interstitial H near the interface of SiO2 on relaxed Si0.5Ge0.5(001), 8.6 Å into the Si0.5Ge0.5 from interface 1, bonded to 2 Si at charge +1, bonded to 1 Si at charge -1
functional: TASK
remark: one site in one model; the same calculation in HSE06 missed its lab check
E(+1/-1) − E_V, with E_V of Si0.5Ge0.5: 0.27 eV